bare monoclinic HfO2(001), O atom (bonded to O and 2 Hf of the surface) of adsorbed atomic O, coverage 0.95 per nm² by PBEsol ΔSCF on r²SCAN+rVV10 geometries (remark: its lab check passed, but had no case like this; the surface is metastable, as it has a lower form; less sure, as electrons probably drifted into a level that the hole pulls down) => O 1s core ionization energy (relative to the vacuum level of the surface with no adsorbate, calibrated using one experimental peak) 537.91 eV, O 1s CLS relative to the substrate component 1.72 eV
OCH3-terminated α-cristobalite SiO2(101) (4.9 OCH3/nm²), surface O atom (bonded to Si, and to Ga of the adsorbate; 1.3 Å below the adsorbate-free surface's top heavy atom) beside reacted GaMe3 (split into C2H6Ga (on O) and C2H6 (with CH3 from the slab, with no bond to the surface)), coverage = 0.61/nm2 by r²SCAN ΔSCF on r²SCAN+rVV10 geometries (remark: its lab check passed, but had no case like this; other products may be lower) => O 1s core ionization energy (relative to the vacuum level of the surface with no adsorbate, calibrated using one experimental peak) 535.25 eV, O 1s CLS relative to the substrate component -1.60 eV, O 1s XPS shift due to initial-state effects, measured from the substrate's own peak -1.19 eV, core-hole screening contribution to the O 1s BE shift relative to the substrate signal -0.41 eV